Simulation summary

RPBE//rev-vdW-DF2 predicts that PF* + * → F* + P* on Co/Si-terminated CoSi₂(110), with * a surface site has an ETS − EIS, with the adsorbed reactant as initial state of 0.47 eV. optB88-vdW//rev-vdW-DF2 gives the dissociation of adsorbed CH₃CH₂OH into adsorbed CH₃CH₂O and H on CO-precovered Ru(0001) (9.8 CO per nm²) (1.02 nm² cell) (remark: the same calculation in rev-vdW-DF2 missed its lab check on clean surfaces' barriers; the barrier may be too high, as the path starts above the reactants' lowest state) an ETS − EIS, with the adsorbed reactant as initial state of 1.11 eV, a reverse activation barrier from the separately adsorbed products of 1.41 eV and a ΔEa,app (covered − clean), with gas-phase reference states of 0.04 eV. rev-vdW-DF2 predicts that the elementary step H₂O* → OH* + H* on Cl-covered Mo(110) with 5.3 preadsorbed Cl atoms per nm² (1.12 nm² cell) (remark: this method missed its lab check on clean surfaces' barriers) has an ETS − EIS, with the adsorbed reactant as initial state of 0.75 eV, a reverse activation barrier from the separately adsorbed products of 1.81 eV and a ΔEa,app (covered − clean), with gas-phase reference states of 0.46 eV. RPBE//rev-vdW-DF2 gives the reaction RuF* → Ru* + F* on Al/Ru-terminated RuAl(110) (remark: the saddle has no imaginary mode on a rigid slab) an ETS − EIS, with the adsorbed reactant as initial state of 0.55 eV. rev-vdW-DF2 gives cyclo[C(CH₃)(SiCl)CHCHCHCH]* → (MeCp)* + SiCl* on the Si-terminated ZrSi₂(021) surface (axes c < a < b) (remark: this method missed its lab check) an ETS − EIS, with the adsorbed reactant as initial state of 0.23 eV. RPBE//rev-vdW-DF2 gives Si(CH₃)₂(N(C(CH₃)(NCH₃))(CH₃))* → Si(CH₃)(N(C(CH₃)(NCH₃))(CH₃))* + CH₃* on the Co(0001) surface an ETS − EIS, with the adsorbed reactant as initial state of 0.89 eV. optB88-vdW//rev-vdW-DF2 predicts that the reaction Ir(cod)(Cp)* → Ir(Cp)* + cod* on Ir(211) precovered with 5.5 H per nm² (1.82 nm² cell, cod: 1,5-cyclooctadiene) (remark: the same calculation in rev-vdW-DF2 missed its lab check on clean surfaces' barriers; an adsorbate's ring lies on the surface, and has nearly left its metal; the barrier may be far too high, as the path may not begin at the reactant's lowest pose; DFT didn't follow the whole path) has an ETS − EIS, with the adsorbed reactant as initial state of 1.36 eV. rev-vdW-DF2 predicts that the reaction ScCp3* → ScCp2* + (Cp)* on Al/Sc-terminated Al3Sc(111) precovered with 15.3 Al per nm² (2.03 nm² cell) (remark: this method missed its lab check on clean surfaces' barriers; the surface itself rearranges; the layer rearranges into a higher form than its reference, and a lower one may exist; only an estimate, as no saddle converged) has an ETS − EIS, with the adsorbed reactant as initial state of 0.56 eV and an ETS relative to the gas-phase reactant of -0.55 eV. rev-vdW-DF2 predicts that H atom transfer from adsorbed CH₃CH to the Al-terminated NiAl(100) surface, leaving CH₃C* (remark: this method missed its lab check) has an ETS − EIS, with the adsorbed reactant as initial state of 1.40 eV. optB88-vdW//rev-vdW-DF2 gives the reaction Ti(N(CH3)2)3(Cp)* → Ti(N(CH3)2)3* + (Cp)* on Si-terminated C54-TiSi2(111) precovered with 17.6 Ti per nm² (1.82 nm² cell) (remark: the same calculation in rev-vdW-DF2 missed its lab check on clean surfaces' barriers; the program warned about an electronic state; an adsorbed state may be short-lived) an ETS − EIS, with the adsorbed reactant as initial state of 0.04 eV. optB88-vdW//rev-vdW-DF2 predicts that Ta(CH₃O)₅(NH₃)* → Ta(CH₃O)₄(NH₃)* + CH₃O* on TaN(101̄1) (ε phase, N-term.) (remark: the same calculation in rev-vdW-DF2 missed its lab check; the barrier may be too low, as DFT didn't follow the whole path) has an ETS − EIS, with the adsorbed reactant as initial state of 0.02 eV. r²SCAN+rVV10//rev-vdW-DF2 predicts that the reaction RhH(CO)4* → Rh(CO)4* + H* on Rh(111) precovered with 9.9 H per nm² (1.01 nm² cell) (remark: the same calculation in rev-vdW-DF2 missed its lab check on clean surfaces' barriers; an adsorbed state may be short-lived; it may split as it lands; the slab's lower magnetic state isn't used) has an ETS − EIS, with the adsorbed reactant as initial state of 0.02 eV. r²SCAN+rVV10//rev-vdW-DF2 predicts that the reaction Al(dmap)(CH3)2* → Al(dmap)(CH3)* + CH3* on Al/Cu-terminated θ-CuAl2(101) (dmap: 1-dimethylamino-2-propoxide) (remark: the same calculation in rev-vdW-DF2 missed its lab check; the surface itself rearranges) has an ETS − EIS, with the adsorbed reactant as initial state of 0.58 eV and an ETS relative to the gas-phase reactant of -1.10 eV. rev-vdW-DF2 gives the reaction NiCp2* → Ni(Cp)* + (Cp)* on Ni/Si-terminated NiSi(010) (axes b < a < c) (remark: this method missed its lab check; the path may rise further; only an estimate, as no saddle converged) an ETS − EIS, with the adsorbed reactant as initial state of 0.98 eV and an ETS relative to the gas-phase reactant of -1.13 eV. optB88-vdW//rev-vdW-DF2 predicts that the decomposition of surface-bound CH₂CHCHC to surface-bound CHCHCHC and hydrogen adatom on Pt(111) (remark: the same calculation in rev-vdW-DF2 missed its lab check) has an ETS − EIS, with the adsorbed reactant as initial state of 0.85 eV. r²SCAN+rVV10//rev-vdW-DF2 predicts that the reaction AlH(iPr-amd)* → Al(iPr-amd)* + H* on Al-terminated Ni2Al3(10-11) (iPr-amd: N,N'-diisopropylacetamidinate) (remark: the same calculation in rev-vdW-DF2 missed its lab check) has an ETS − EIS, with the adsorbed reactant as initial state of 0.89 eV. rev-vdW-DF2 predicts that the reaction AlH3(N(CH3)3)* → AlH2(N(CH3)3)* + H* on Al/Ir-terminated IrAl(110) precovered with 6.8 Cl per nm² (1.02 nm² cell) (remark: this method missed its lab check on clean surfaces' barriers; it may split as it lands; the saddle has no imaginary mode on a rigid slab) has an ETS − EIS, with the adsorbed reactant as initial state of 0.06 eV. RPBE//rev-vdW-DF2 predicts that the reaction TiCp2* → Ti(cyclo[CCHCHCHCH])(Cp)* + H* on Si-terminated TiSi(210) (axes b < c < a) (remark: the surface itself rearranges) has an ETS − EIS, with the adsorbed reactant as initial state of 0.35 eV. optB88-vdW//rev-vdW-DF2 predicts that the elementary step AlF₃* → AlF₂* + F* on the Al termination of Al₃Ta(110) at 8.6 nm⁻² C precoverage (1.4 nm² cell) (remark: the same calculation in rev-vdW-DF2 missed its lab check on clean surfaces' barriers; the surface itself rearranges; the layer rearranges into a lower form than its reference; the layer has a lower arrangement that the search missed; counts from the reactant's rearranged layer; the top may be too high, as its layer is in a higher form than the reactant's; may include a further rebuilding of the surface) has an ETS − EIS, with the adsorbed reactant as initial state of 0.59 eV. RPBE//rev-vdW-DF2 gives the surface step SiH₃N(CH₃)₂* → N(CH₃)₂* + SiH₃* on Si-terminated tetragonal MoSi₂(112) with a preadsorbed Mo coverage of 19.4 nm⁻² (1.24 nm² cell) (remark: the surface itself rearranges; the layer rearranges into a lower form than its reference; an adsorbed state may be short-lived; it may split as it lands; the barrier may be too high, as the path starts above the reactants' lowest state; the layer rearranges into a higher form than its reference, and a lower one may exist) an ETS − EIS, with the adsorbed reactant as initial state of 1.58 eV. r²SCAN+rVV10//rev-vdW-DF2 gives the reaction SiH3Cl* → SiH2Cl* + H* on Ru/Si-terminated CsCl-type RuSi(110) precovered with 3.1 PF3 per nm² (0.97 nm² cell) (remark: the same calculation in rev-vdW-DF2 missed its lab check on clean surfaces' barriers; it may split as it lands) an ETS − EIS, with the adsorbed reactant as initial state of 0.25 eV. optB88-vdW//rev-vdW-DF2 gives the reaction SiH(CH3)3* → SiH(CH3)2* + CH3* on Cu(111) (remark: the same calculation in rev-vdW-DF2 missed its lab check; a lower path, on which other bonds change too, may exist; only an estimate, as no saddle converged) an ETS − EIS, with the adsorbed reactant as initial state of 1.30 eV and an ETS relative to the gas-phase reactant of 0.67 eV. RPBE//rev-vdW-DF2 predicts that dissociation of adsorbed Mo(CO) into adsorbed Mo and adsorbed CO on Mo/N-terminated β-Mo₂N(001) (remark: an earlier saddle may be higher) has an ETS − EIS, with the adsorbed reactant as initial state of 0.21 eV. r²SCAN+rVV10//rev-vdW-DF2 predicts that the reaction AlH(CH3O)* → AlH* + CH3O* on Al-terminated D023-ZrAl3(110) (remark: the same calculation in rev-vdW-DF2 missed its lab check) has an ETS − EIS, with the adsorbed reactant as initial state of 0.61 eV. r²SCAN+rVV10//rev-vdW-DF2 predicts that the reaction CH4* → CH3* + H* on Ni-terminated δ-Ni2Si(100) (axes b < a < c) precovered with 7.6 CH3 per nm² (1.05 nm² cell) (remark: the same calculation in rev-vdW-DF2 missed its lab check on clean surfaces' barriers; the layer rearranges into a higher form than its reference, and a lower one may exist; the search may have missed a lower arrangement of the layer) has an ETS − EIS, with the adsorbed reactant as initial state of 1.77 eV, a reverse activation barrier from the separately adsorbed products of 0.29 eV, an ETS relative to the gas-phase reactant of 1.64 eV and a ΔEa,app (covered − clean), with gas-phase reference states of 1.14 eV. optB88-vdW//rev-vdW-DF2 predicts that bond scission in MoF₅* yielding MoF₄* + F* on Si-terminated Mo₃Si(110) after adsorption of an additional 8.9 Si atoms nm⁻² (1.35 nm² cell) (remark: the same calculation in rev-vdW-DF2 missed its lab check on clean surfaces' barriers) has an ETS − EIS, with the adsorbed reactant as initial state of 0.24 eV, an ETS relative to the gas-phase reactant of -1.74 eV and a ΔEa,app (covered − clean), with gas-phase reference states of 0.95 eV.